1. rhombohedral Sr2Ag17 [R-3m]: r2SCAN unscreened free-electron (Drude) plasma energy 5.05 eV, minimum principal-axis bare plasma energy ħω_p,min 4.79 eV, lowest plasmon energy ħω_pl 3.48 eV, transparency window width above the plasmon energy 0.00 eV, −ε_1/ε_2 at 633 nm 3.5, absorptance averaged over the solar spectrum in the opaque limit 15 %
2. Heusler TiMnCo2: r2SCAN free-carrier plasma frequency 3.72 eV, square root of the mean-square Fermi velocity 4.32 ×10⁵ m/s, product of resistivity and mean free path 16.4 ×10⁻¹⁶ Ω m², transport spin polarization 94 %
3. monoclinic Rb2NaNpCl6 [P21/c]: r2SCAN+U formation enthalpy -2.3 eV atom⁻¹
4. monoclinic Ba(IO3)F [P21/c]: r2SCAN+rVV10 magnitude of the I quadrupole coupling constant 929 MHz, highest pure quadrupole resonance frequency of iodine 279 MHz, V_zz(F) -0.75 ×10²¹ V/m², η_Q(F) 0.38
5. orthorhombic MnIr6Ga5 [Immm], 193Ir Mössbauer spectrum: r2SCAN average Mössbauer isomer shift (IS) referenced to iridium metal -1.13 mm/s
6. Sc2HfGa [P4/mmm]: r2SCAN worst-axis resistivity scaling figure of merit ρ_0 × λ 23.1 ×10⁻¹⁶ Ω m²
7. rhombohedral Na2Pd3Si [R-3m]: r2SCAN imaginary part of the interband dielectric function at 3 eV 11, imaginary part of the interband dielectric function at 5 eV 4.1
8. triclinic C12H16O6 [P-1]: r2SCAN+rVV10 shifted to the HSE06 gap photon energy at which the direct absorption coefficient reaches 1 μm⁻¹ 6.71 eV, computed absorption onset energy minus bandgap 0.08 eV, photon energy at which the direct absorption coefficient reaches 10 μm⁻¹ 7.71 eV, 589 nm absorption coefficient due to k-conserving transitions 0.00 per μm, maximum theoretical PV efficiency for a 0.5-micrometer-thick absorber (direct absorption only) 0.0 %
9. rhombohedral SrCa2Pd3Pt6 [R-3m]: r2SCAN worst-axis resistivity scaling figure of merit ρ_0 × λ 55.5 ×10⁻¹⁶ Ω m²
10. trigonal HfPt3Zn2 [P-3m1]: r2SCAN imaginary part of the interband dielectric function at 3 eV 9.4, imaginary part of the interband dielectric function at 5 eV 9.7
11. Ta3Nb7 [C2/m]: r2SCAN minimum Nb–Nb interatomic distance 2.84 Å, minimum tantalum–niobium bond distance d_min 2.84 Å
12. monoclinic Ta4Nb5Rh2 [C2/m]: r2SCAN (remark: metallic, and in good metals electrons carry most of the heat) B/G 2.88, v_l 4.99 km/s, sound velocity v_T (shear mode) 2.43 km/s, average speed of sound 2.73 km/s, Debye characteristic temperature 315 K, amorphous limit of the lattice thermal conductivity 0.82 W/m·K